Computed values

r2SCAN-D4//ωB97X-D3(BJ) predicts that the gas-phase ion-pair dissociation e⁻ + MoHCl₃ → MoCl₃⁺ + H⁻ + e⁻ (remark: not checked against measurements) has a thermochemical threshold at 0 K of 10.60 eV. r2SCAN-D4//ωB97X-D3(BJ) gives the gas-phase electron-impact dissociative ionization MoH₂Cl₃ + e⁻ → H⁺ + MoHCl₃ + 2e⁻ (remark: not checked against measurements) a thermochemical threshold at 0 K of 15.50 eV. CCSD(T)//ωB97X-D3(BJ) gives the gas-phase ion-pair process e⁻ + CF₃OH → CF₃⁺ + OH⁻ + e⁻ (parent molecule: trifluoromethanol) (remark: not checked against measurements) a thermochemical threshold at 0 K of 12.13 eV. r2SCAN-D4//ωB97X-D3(BJ) predicts that electron-attachment-induced AsH₃ loss from gas-phase GeH₂(AsH₃) giving GeH₂⁻ (remark: not checked against measurements) has a thermochemical threshold at 0 K of -0.48 eV. r2SCAN-D4//ωB97X-D3(BJ) predicts that neutral loss of CO on electron ionization of gaseous RhCl(CO) (products: RhCl⁺ + CO + 2 e⁻) (remark: not checked against measurements; a ground state's spin is unsure) has a thermochemical threshold at 0 K of 11.15 eV. B2GP-PLYP-D3(BJ)//ωB97X-D3(BJ) predicts that the gas-phase dissociative electron attachment e⁻ + SiClBrI2 → SiClI2 + Br⁻ (remark: not checked against measurements) has a thermochemical threshold at 0 K of 0.40 eV. CCSD(T)//ωB97X-D3(BJ) predicts that the gas-phase ion-pair dissociation e⁻ + InF₂I → InF₂⁺ + I⁻ + e⁻ (remark: not checked against measurements) has a thermochemical threshold at 0 K of 8.66 eV. r2SCAN-D4//ωB97X-D3(BJ) gives gas-phase negative ion formation via e⁻ + BBr₂I → BBr₂ + I⁻ (remark: not checked against measurements) a thermochemical threshold at 0 K of 0.25 eV. ωB97M-V//ωB97X-D3(BJ) gives the gas-phase dissociative ionization e⁻ + Ir(hfac)(CO) → Ir(hfac)⁺ + CO + 2 e⁻ (hfac: hexafluoroacetylacetonato) (remark: not checked against measurements; far from the other functionals) a thermochemical threshold at 0 K of 10.61 eV. CCSD(T)//ωB97X-D3(BJ) predicts that the gas-phase dissociative ionization e⁻ + IrMeF2 → IrMeF⁺ (rearranged) + F + 2 e⁻ (remark: not checked against measurements) has a thermochemical threshold at 0 K of 12.93 eV. ωB97M-V//ωB97X-D3(BJ) gives the gas-phase electron-impact dissociative ionization GeOCl₂ + e⁻ → O⁺ + GeCl₂ + 2e⁻ (remark: not checked against measurements) a thermochemical threshold at 0 K of 16.93 eV. PBE0-D3(BJ)//ωB97X-D3(BJ) gives the gas-phase ion-pair dissociation e⁻ + TaCl₅(AsH₃) → TaCl₄(AsH₃)⁺ + Cl⁻ + e⁻ (remark: not checked against measurements) a thermochemical threshold at 0 K of 6.93 eV. B2GP-PLYP-D3(BJ)//ωB97X-D3(BJ) predicts that the gas-phase dissociative ionization e⁻ + InCl(OtBu) → In(OtBu) + Cl⁺ + 2 e⁻ (remark: not checked against measurements) has a thermochemical threshold at 0 K of 14.85 eV. CCSD(T)//ωB97X-D3(BJ) predicts that the gas-phase dissociative ionization e⁻ + MeOH → CH2OH + H⁺ + 2 e⁻ (parent molecule: methanol) has a thermochemical threshold at 0 K of 17.68 eV. r2SCAN-D4//ωB97X-D3(BJ) predicts that the gas-phase dissociative electron attachment e⁻ + CFBrI → CBrI⁻ + F (remark: not checked against measurements) has a thermochemical threshold at 0 K of 2.20 eV. r2SCAN-D4//ωB97X-D3(BJ) predicts that dissociative electron attachment to gas-phase AlI₃ yielding AlI₂⁻ + I (remark: not checked against measurements) has a thermochemical threshold at 0 K of 0.84 eV. CCSD(T)//ωB97X-D3(BJ) predicts that the gas-phase dissociative ionization e⁻ + HNMe2 → CH2NHMe + H⁺ + 2 e⁻ (parent molecule: dimethylamine) has a thermochemical threshold at 0 K of 17.52 eV. r2SCAN-D4//ωB97X-D3(BJ) predicts that gas-phase negative ion formation via e⁻ + WF₆ → WF₅ + F⁻ (remark: not checked against measurements) has a thermochemical threshold at 0 K of 2.13 eV. PBE0-D3(BJ)//ωB97X-D3(BJ) predicts that the gas-phase ion-pair formation e⁻ + FeCpCl(CO) → FeCp(CO)⁺ + Cl⁻ + e⁻ (remark: not checked against measurements; a ground state's spin is unsure) has a thermochemical threshold at 0 K of 6.80 eV. ωB97M-V//ωB97X-D3(BJ) gives the gas-phase dissociative electron attachment e⁻ + Hf(MeCp)Me(OMe) → HfMe(OMe)⁻ + MeCp (remark: not checked against measurements) a thermochemical threshold at 0 K of 4.13 eV. r2SCAN-D4//ωB97X-D3(BJ) predicts that the gas-phase electron-impact dissociative ionization SnOI + e⁻ → O⁺ + SnI + 2e⁻ (remark: not checked against measurements) has a thermochemical threshold at 0 K of 17.24 eV. ωB97M-V//ωB97X-D3(BJ) predicts that the gas-phase dissociative ionization e⁻ + GeH2(OMe)2 → GeH2(OMe)⁺ + OCH3 + 2 e⁻ (remark: not checked against measurements) has a thermochemical threshold at 0 K of 11.07 eV. B2GP-PLYP-D3(BJ)//ωB97X-D3(BJ) predicts that the gas-phase dissociative electron attachment e⁻ + AlH2(NEt2) → AlH2 + NEt2⁻ (remark: not checked against measurements) has a thermochemical threshold at 0 K of 3.36 eV. ωB97M-V//ωB97X-D3(BJ) gives NH₂⁻ formation from NiCl(NH₂) by gas-phase DEA with loss of neutral NiCl (remark: not checked against measurements; an electronic state is unsure) a thermochemical threshold at 0 K of 2.37 eV.